Simulation summary

According to r²SCAN, Cs2NaAgF6 (cesium sodium silver fluoride) (Fm-3m) has a maximum on-site magnetic moment of 0.95 Bohr magnetons, a saturation magnetisation μ_0M_s of 0.00 T and an energy of the lowest non-ferromagnetic order relative to the ferromagnetic state of -5 meV per magnetic atom. At the DD-r²SCANH level, Na3Si5B3O16 (P63) shows a calculated VBM–CBM gap of 9.9 eV. According to HSE, Li2SiP2 (Cc) has a magnetization M of 0.0 Bohr magnetons per atom. According to HSE, Al2O2BrCl (Pm) has a calculated VBM–CBM gap of 4.8 eV.